DFT results

Within PBE0-D3(BJ) on r2SCAN+rVV10 geometries, the reaction Si-F + HBr → Si-Br + HF of one molecule with one Si-F bond in amorphous Si36F8O68 representing fluorosilicate glass (SiOF) with 7 at.% F (single site chosen for low product energy, bond length: 1.58 Å, attacked Si coordination: 1 F + 3 O, leaving F coordination: 1 Si) (remark: the glass is a bond-switching model) is found to have a computed band gap at Γ of the host cell before the molecule is added of 8.45 eV, a computed Γ-point electronic gap of the cell in the initial state (molecule in place, not yet reacted) of 7.06 eV, a computed zone-center band gap of the transition-state supercell of 7.71 eV and a computed E_g(Γ) of the product cell of 7.66 eV.
Within PBE0-D3(BJ) on r2SCAN+rVV10 geometries, the reaction Al-O + HF → Al-F + H-O of one molecule with one Al-O bond in amorphous Al2SiO5 (at one 1.8 Å bond picked as typical, with the attacked Al bonded to 4 O, and the leaving O to 3 Al at angles of 123° and 127° to the bond) (remark: a learned potential made the glass; the molecule falls apart with no barrier; the attacked bond doesn't fully break) is found to have a computed E_g(Γ) of the product cell of 6.48 eV.
The reaction P=O + HF → P(F)-OH of one molecule with one P=O bond in borophosphosilicate glass with a 3:2:14 molar ratio of boron to phosphorus to silicon (model composition Si28B6P4O75) (at one 1.46 Å bond picked for a low transition state and for a low product, with the attacked P bonded to 4 O, and the double bond's O to 1 P) was studied in PBE0-D3(BJ) on r2SCAN+rVV10 geometries (remark: the glass is a bond-switching model; the highest of 2 saddles), where its computed zone-center band gap of the transition-state supercell equals 7.70 eV.
Within PBE0-D3(BJ) on r2SCAN+rVV10 geometries, the reaction C=C + HF → C(F)-CH of one molecule with one C=C bond in hydrogenated amorphous carbon (a-C:H, 36 at.% H, C96H54 cell) (at one 1.37 Å bond picked for a low product, with the attacked C bonded to 1 H and 2 C, and the double bond's other C to 3 C at angles of 108° and 127° to the bond) (remark: the glass is a bond-switching model) is found to have a computed band gap at Γ of the host cell before the molecule is added of 3.67 eV, a computed Γ-point electronic gap of the cell in the initial state (molecule in place, not yet reacted) of 3.67 eV, a computed zone-center band gap of the transition-state supercell of 3.09 eV and a computed E_g(Γ) of the product cell of 3.60 eV.
The reaction Si-N + HF → Si-F + H-N of one molecule with one Si-N bond in vitreous Hf2Si2O5N2 (at one 1.68 Å bond picked as typical, with the attacked Si bonded to 3 O and 1 N, and the leaving N to 2 Si and 1 Hf at angles of 117° and 121° to the bond) was studied in PBE0-D3(BJ) on r2SCAN+rVV10 geometries (remark: a learned potential made the glass; the molecule splits at another bond first), where its computed E_g(Γ) of the product cell equals 4.97 eV.
Within PBE0-D3(BJ) on r2SCAN+rVV10 geometries, the reaction Si-Si + H2O → Si-OH + H-Si of one molecule with one Si-Si bond in Si-rich a-SiN:H with 13 at.% H (Si52N56H16 model) (cleaving one typical 2.34 Å bond, attacked Si center with 3 N and 1 Si ligands, leaving Si with 2 N and 2 Si, angles to the bond at the leaving atom 98°, 118° and 121°) (remark: the glass is a bond-switching model) is found to have a computed band gap at Γ of the host cell before the molecule is added of 4.08 eV, a computed Γ-point electronic gap of the cell in the initial state (molecule in place, not yet reacted) of 4.01 eV and a computed E_g(Γ) of the product cell of 4.08 eV.
The reaction Si-N + H2 → Si-H + H-N of one molecule with one Si-N bond in amorphous SiOCN (hydrogen content 11 at.%, cell composition Si40O40N18C10H14) (local environment of one typical 1.77 Å bond: 1 O, 2 N and 1 C around the attacked Si, 3 Si around the departing N, with angles of 107° and 122° to the bond at the latter) was studied in PBE0-D3(BJ) on r2SCAN+rVV10 geometries (remark: the glass is a bond-switching model), where its computed band gap at Γ of the host cell before the molecule is added equals 6.46 eV and its computed Γ-point electronic gap of the cell in the initial state (molecule in place, not yet reacted) equals 6.55 eV.
The reaction Mg-O + H2O → Mg-OH + H-O of one molecule with one Mg-O bond in vitreous MgAl2O4 (for cleavage of one typical Mg–O bond of length 2.08 Å, Mg center bound to 5 O, departing O bound to 1 Al and 3 Mg, angles at O of 89°, 109° and 128° to the bond) was studied in PBE0-D3(BJ) on r2SCAN+rVV10 geometries (remark: a learned potential made the glass), where its computed band gap at Γ of the host cell before the molecule is added equals 5.84 eV, its computed Γ-point electronic gap of the cell in the initial state (molecule in place, not yet reacted) equals 5.89 eV, its computed zone-center band gap of the transition-state supercell equals 6.09 eV and its computed E_g(Γ) of the product cell equals 6.03 eV.
The reaction Se-Se + HF → Se-F + H-Se of one molecule with one Se-Se bond in vitreous GeSe2 (at one 2.36 Å bond picked as typical, with the attacked Se bonded to 1 Se and 1 Ge, and the leaving Se to 1 Ge and 1 Se at an angle of 98° to the bond) was studied in PBE0-D3(BJ) on r2SCAN+rVV10 geometries (remark: a learned potential made the glass; the attacked bond doesn't fully break), where its computed E_g(Γ) of the product cell equals 2.21 eV.
The reaction Si-N + CH3OH → Si-OCH3 + H-N of one molecule with one Si-N bond in amorphous SiN:H containing 20 at.% hydrogen (modeled as Si44N62H26) (bond selected as typical, Si–N distance 1.76 Å, first shell of 4 N for the attacked Si and 3 Si for the leaving N, Si–N–Si angles involving the bond 120°, 122°) was studied in PBE0-D3(BJ) on r2SCAN+rVV10 geometries (remark: the glass is a bond-switching model; the attacked bond doesn't fully break), where its computed E_g(Γ) of the product cell equals 5.94 eV.
The reaction Si-O + H2 → Si-H + H-O of one molecule with one Si-O bond in amorphous SiO2 containing one OH for every six silicon atoms (simulated as Si36O75H6) (at a typical Si–O–Si linkage of 157°, breaking bond 1.61 Å, target Si bonded to 4 O, leaving O to 2 Si) was studied in PBE0-D3(BJ) on r2SCAN+rVV10 geometries (remark: the glass is a bond-switching model), where its computed band gap at Γ of the host cell before the molecule is added equals 8.32 eV, its computed Γ-point electronic gap of the cell in the initial state (molecule in place, not yet reacted) equals 8.23 eV, its computed zone-center band gap of the transition-state supercell equals 7.43 eV and its computed E_g(Γ) of the product cell equals 8.19 eV.
The reaction Si-N + HF → Si-F + H-N of one molecule with one Si-N bond in vitreous Si3N4 (a single 1.66 Å bond, picked for its low product energy, between the attacked Si (bound to 4 N) and the leaving N (bound to 2 Si, bond angle 113°)) was studied in r2SCAN+rVV10 (remark: a learned potential made the glass; the molecule splits at another bond first; the attacked bond doesn't fully break), where its computed E_g(Γ) of the product cell equals 3.46 eV.
Within PBE0-D3(BJ) on r2SCAN+rVV10 geometries, the reaction Al-N + H2O → Al-OH + H-N of one molecule with one Al-N bond in vitreous AlN (one site picked for a low TS, d(Al–N) = 2.04 Å, CN(attacked Al) = 4 N, CN(leaving N) = 4 Al, ∠Al–N–Al = 87°, 114°, 116° to the bond) (remark: a learned potential made the glass) is found to have a computed band gap at Γ of the host cell before the molecule is added of 4.21 eV, a computed Γ-point electronic gap of the cell in the initial state (molecule in place, not yet reacted) of 4.32 eV, a computed zone-center band gap of the transition-state supercell of 4.29 eV and a computed E_g(Γ) of the product cell of 4.38 eV.
The reaction Zr-O + H2O → Zr-OH + H-O of one molecule with one Zr-O bond in vitreous ZrSiO4 (scission of one typical 1.99 Å bond, first shell of attacked Zr: 8 O, of departing O: 1 Si + 1 Zr, O-centered angle involving this bond 160°) was studied in PBE0-D3(BJ) on r2SCAN+rVV10 geometries (remark: a learned potential made the glass), where its computed band gap at Γ of the host cell before the molecule is added equals 6.26 eV and its computed Γ-point electronic gap of the cell in the initial state (molecule in place, not yet reacted) equals 6.33 eV.
The reaction Mg-O + H2O → Mg-OH + H-O of one molecule with one Mg-O bond in vitreous CaMgSi2O6 (at one 2.01 Å bond picked as typical, with the attacked Mg bonded to 6 O, and the leaving O to 1 Si, 2 Mg and 1 Ca at angles of 100°, 110° and 126° to the bond) was studied in PBE0-D3(BJ) on r2SCAN+rVV10 geometries (remark: a learned potential made the glass), where its computed band gap at Γ of the host cell before the molecule is added equals 6.69 eV and its computed Γ-point electronic gap of the cell in the initial state (molecule in place, not yet reacted) equals 6.64 eV.
Within PBE0-D3(BJ) on r2SCAN+rVV10 geometries, the reaction Si-CH3 + HF → Si-F + CH4 of one molecule with one Si-CH3 bond in amorphous porous organosilicate (SiCOH) with a 2:3 molar ratio of methyl groups to silicon (Si27C18O45H54 structural model) (at one 1.84 Å bond picked for a low transition state, with the attacked Si bonded to O at 1.62, O at 1.62, O at 1.63 and C at 1.84 Å, and the leaving C to H at 1.09, H at 1.09, H at 1.10 and Si at 1.84 Å at angles of 110°, 111° and 111° to the bond) (remark: the glass is a bond-switching model) is found to have a computed band gap at Γ of the host cell before the molecule is added of 7.70 eV, a computed Γ-point electronic gap of the cell in the initial state (molecule in place, not yet reacted) of 7.75 eV, a computed zone-center band gap of the transition-state supercell of 7.64 eV and a computed E_g(Γ) of the product cell of 7.80 eV.
Within PBE0-D3(BJ) on r2SCAN+rVV10 geometries, the reaction Si-Si + HCl → Si-Cl + H-Si of one molecule with one Si-Si bond in amorphous SiC:H dielectric whose H atomic fraction is 42% (represented by Si40C44H60) (at one 2.39 Å bond picked as typical, with the attacked Si bonded to 2 C and 2 Si, and the leaving Si to 1 H, 2 C and 1 Si at angles of 98°, 116° and 116° to the bond) (remark: the glass is a bond-switching model) is found to have a computed band gap at Γ of the host cell before the molecule is added of 4.35 eV, a computed Γ-point electronic gap of the cell in the initial state (molecule in place, not yet reacted) of 4.31 eV, a computed zone-center band gap of the transition-state supercell of 4.12 eV and a computed E_g(Γ) of the product cell of 4.37 eV.
The reaction Al-O + H2O → Al-OH + H-O of one molecule with one Al-O bond in vitreous Zr2Al2O7 (reaction at Al in 5-fold O coordination, cleaving a representative 1.81 Å bond to O that is linked to 1 Al and 2 Zr at 112° and 133° to the cleaved bond) was studied in PBE0-D3(BJ) on r2SCAN+rVV10 geometries (remark: a learned potential made the glass), where its computed band gap at Γ of the host cell before the molecule is added equals 5.81 eV and its computed Γ-point electronic gap of the cell in the initial state (molecule in place, not yet reacted) equals 5.92 eV.
The reaction Al-O + H2O → Al-OH + H-O of one molecule with one Al-O bond in vitreous Al3O3N (one typical 1.84 Å Al–O bond, bonded neighbours: 3 O and 1 N for the target Al, 3 Al for the outgoing O, whose back-bonds lie at 112° and 141° to the bond) was studied in PBE0-D3(BJ) on r2SCAN+rVV10 geometries (remark: a learned potential made the glass), where its computed band gap at Γ of the host cell before the molecule is added equals 5.61 eV.
The reaction Ta-O + NH3 → Ta-NH2 + H-O of one molecule with one Ta-O bond in vitreous Ta2O5 (one bond selected for low E_TS, r = 2.04 Å, CN(attacked Ta) = 6 O, CN(leaving O) = 2 Ta, θ(Ta–O–Ta) = 159°) was studied in PBE0-D3(BJ) on r2SCAN+rVV10 geometries (remark: a learned potential made the glass), where its computed band gap at Γ of the host cell before the molecule is added equals 5.48 eV and its computed Γ-point electronic gap of the cell in the initial state (molecule in place, not yet reacted) equals 5.60 eV.
The reaction Si-O + H2O → Si-OH + H-O of one molecule with one Si-O bond in standard-density a-SiO2 network prepared by the bond-switch technique (a single 1.64 Å bond, picked for its low product energy, between the attacked Si (bound to 4 O) and the leaving O (bound to 2 Si, bond angle 143°)) was studied in r2SCAN+rVV10 (remark: the glass is a bond-switching model), where its computed band gap at Γ of the host cell before the molecule is added equals 6.28 eV, its computed Γ-point electronic gap of the cell in the initial state (molecule in place, not yet reacted) equals 5.58 eV, its computed zone-center band gap of the transition-state supercell equals 5.99 eV and its computed E_g(Γ) of the product cell equals 5.97 eV.
The reaction Si-C + H2O → Si-OH + H-C of one molecule with one Si-C bond in amorphous SiBCN (hydrogen content 8 at.%, cell composition Si28B24N54C8H10) (one reaction site chosen for its low-lying saddle point, scissile bond 1.82 Å, target Si with a first shell of 3 N and 1 C, leaving C with 1 B and 2 Si at 106° and 133° to the scissile bond) was studied in PBE0-D3(BJ) on r2SCAN+rVV10 geometries (remark: the glass is a bond-switching model; this glass's gap and easiest reactions may be those of defects; the attacked bond doesn't fully break), where its computed zone-center band gap of the transition-state supercell equals 4.21 eV and its computed E_g(Γ) of the product cell equals 4.25 eV.
Within PBE0-D3(BJ) on r2SCAN+rVV10 geometries, the reaction P-O + NH3 → P-NH2 + H-O of one molecule with one P-O bond in glassy phosphosilicate network of composition Si32P4O74 with 0.125 P atoms per Si (at a single typical bond 1.57 Å long, where the attacked phosphorus has 4 P–O bonds and the leaving oxygen has 1 O–P and 1 O–Si bonds 134° apart) (remark: the glass is a bond-switching model) is found to have a computed band gap at Γ of the host cell before the molecule is added of 7.79 eV, a computed Γ-point electronic gap of the cell in the initial state (molecule in place, not yet reacted) of 6.74 eV and a computed E_g(Γ) of the product cell of 7.47 eV.
The reaction Sn-O + HF → Sn-F + H-O of one molecule with one Sn-O bond in vitreous SnO2 (one bond selected for low E_TS, r = 1.93 Å, CN(attacked Sn) = 5 O, CN(leaving O) = 2 Sn, θ(Sn–O–Sn) = 141°) was studied in r2SCAN+rVV10 (remark: a learned potential made the glass), where its computed band gap at Γ of the host cell before the molecule is added equals 1.26 eV.